Computed values

compound  case  theory  remark  result
reaction Si(CH3)(OC(CH3)(CHC(CH3)(O)))* → acac* + SiCH3* on Mo(110)  acac: acetylacetonate  optB88-vdW//rev-vdW-DF2  not checked against measurements  reaction energy (each species adsorbed separately) -0.76 eV
single Fe atom on suspended 1H-MoS2 monolayer with three S-column vacancies surrounding a single ring  where it lands  r²SCAN+rVV10  this method missed its lab check  distance from the sheet's mid-plane 1.63 Å
H3O⁺-assisted cleavage of the Ge–O bond by HF in water for the GeF3-OGe(OH)3 cluster model of GeO2  3 further explicit waters, etchant at 1 mol/L, its parts already together, an alternative to the lowest path found, associative path  LC-ωPBE-D3(BJ)/SMD//B3LYP-D4  this method missed its lab check; rough, as a constrained structure stands in for a saddle  Gibbs energy barrier at 25 °C (largest rise from the reactants or any minimum reached first) 42.1 kJ/mol
perovskite SrTiO3 with 1 Zr for Ti in 4 formula units  (111) film at +2% biaxial strain, space group P1, pseudocubic axes a ≤ b ≤ c, single domain at 0 K and fixed strain  r²SCAN+rVV10 with PBEsol's Born charges and ε∞  this method missed its lab check; for one orientation of the dopants; the cell is polar, so this may be a frozen ferroelectric's response; omits the quantum motion that keeps real SrTiO3 non-polar  lowest principal static permittivity 42.9; middle principal static permittivity 68.5; highest principal static permittivity 81.9
gas-phase oxidative addition Ir(acac)(cod) + NH3 → IrH(acac)(NH2)(cod)  acac: acetylacetonate, cod: 1,5-cyclooctadiene  r²SCAN-D4//ωB97X-D3(BJ)  the same calculation in ωB97M-V missed its lab check on activation energies  activation enthalpy at 298 K (from separated reactants, singlet path) 116.6 kJ/mol
amorphous form of Ga2O3  O atom (of a hydroxyl; neighbours Ga at 2.01 Å (which has 5 O), Ga at 2.07 Å (5 O); H at 0.974 Å; 0.97 Å from the defect) at interstitial H (charge +1; as a hydroxyl; nearest metals Ga at 2.5 Å, Ga at 2.6 Å, Ga at 2.6 Å, Ga at 3.2 Å and Ga at 3.3 Å), 1 eV broadening, energy scale calibrated to ZnO's measured peak  LAK with a full core hole on r²SCAN geometries  such values missed their lab check; a learned potential made the glass  onset of the O K-edge absorption (where the cross-section reaches 0.25 Mb) 533.77 eV; centroid of the O K-edge absorption (over 528 to 548 eV) 539.23 eV; peak energy of the O K-edge absorption (1st of 3 peaks) 535.8 eV; peak energy of the O K-edge absorption (2nd of 3 peaks) 540.5 eV; peak energy of the O K-edge absorption (3rd of 3 peaks) 544.4 eV
gaseous ReOF3  name: trifluorooxorhenium  ωB97M-V//ωB97X-D3(BJ)  not checked against measurements; spin-contaminated  anion vertical detachment energy 3.61 eV
α-quartz SiO2  substitutional Ag impurity at the Si site, charge 0, spin 1/2, about C2 symmetry, nucleus: Si with 4 O at 1.60 to 1.62 Å, 3.6 Å from the atom with the most spin, mean of 2 alike  HSE06 hybrid DFT  HSE06, which gave the structure, may spread the hole too far  net spin on the atom (in its Voronoi cell) 0.001 electrons; net s spin on the atom (in its PAW sphere) 0.001 electrons; net p spin on the atom (in its PAW sphere) 0.002 electrons